optB88-vdW run on TiTaSi in P4/nmm finished: V/N = 17 Å3/atom
SCAN+rVV10 run on HHgCl3 in P-1, P = 3 GPa finished: V/N = 21 Å3/atom
HSEsol run on Mg3HfPd4 in P4/mmm finished: V/N = 16 Å3/atom
PET-OMAD-S (machine-learned potential) run on B4CO4 in I-4 finished: V/N = 7 Å3/atom